Calculated properties

We ran r2SCAN on HSE06 geometries on the (H$_{\mathrm{i}}$ + B$_{\mathrm{N}}$) complex in h-BN (at the measured lattice, charge 0, spin 1/2, about Cs symmetry, nucleus: B with 3 N at 1.44 to 1.45 Å, 3.96 Å from the atom with the most spin, mean of 2 alike) (remark: in a test radical the isotropic part was over 25% off the all-electron value) and found that its a$_{iso}$(¹¹B) is 9.59 MHz and its axial part b of the boron-11 hyperfine tensor (where A∥ = a + 2b) is 1.46 MHz.